Computed values

SrRh2As2 [I4/mmm] | GGA-PBEsol | ρλ along the c-axis: 14.94 10⁻¹⁶ Ω m²
Ca2Pd3Si [R-3m, no. 166] | r²SCAN | ρλ along the c-axis: 14.86 10⁻¹⁶ Ω m²
V2CuSi [P4/mmm, no. 123], at the lattice parameters of V2CuAl | r²SCAN | ρλ along the c-axis: 15.68 10⁻¹⁶ Ω m²
Ta2Ge3 [I4/mmm] | GGA-PBEsol | ρλ along the c-axis: 9.798 10⁻¹⁶ Ω m²